GGA-PBE run on Ga2Al3As4Sb (R3m), (11-20) surface, 6.2 Å film finished: electron affinity = 4.84 eV
MS2 run on Al₂GaAs₂P(010) surface (Cm), d_slab = 8.0 Å finished: electron affinity = 4.16 eV
PBE+D3(BJ) run on gallium aluminum arsenide GaAl₄As₅ (R3m), (112̄0) facet, d_slab = 4.1 Å finished: electron affinity = 3.76 eV
rVV10 run on tin titanium oxide SnTiO₄ (I4₁md), (110) facet, d_slab = 9.5 Å finished: electron affinity = 5.71 eV
r²SCAN run on sodium lithium chloride NaLiCl₂ (R3̄m), (112̄0) facet, d_slab = 9.4 Å finished: electron affinity = 1.24 eV
r²SCAN run on gallium aluminum antimonide GaAl₄Sb₅ (R3m), (112̄0) facet, d_slab = 4.3 Å finished: electron affinity = 3.67 eV
r²SCAN run on hafnium tungsten oxide HfWO₄ (Pmn2₁), (100) facet, d_slab = 6.1 Å finished: electron affinity = 3.31 eV
GGA-PBE run on O3-CoNaO₂(112̄0) surface (R3̄m), d_slab = 10.1 Å finished: electron affinity = 3.32 eV
HSE run on Mg2SnSiN4 (I-4), (100) surface, 4.7 Å film finished: electron affinity = 3.39 eV
RPBE run on Na₂CsBO₃, (100)-oriented film, ~9 Å thick, outermost O replaced by S finished: electron affinity = 1.54 eV
r²SCAN run on BiSnSbSe₄, two-dimensional (2D) nanosheet (remark: doubtful) finished: electron affinity = 4.95 eV
HSE run on bismuth telluride Bi₂Te₃ (R3̄m), two-dimensional (2D) nanosheet, 3 layers thick finished: electron affinity = 4.39 eV; vs experiment: Bi2Te3 (R-3m): electron affinity 5.2 eV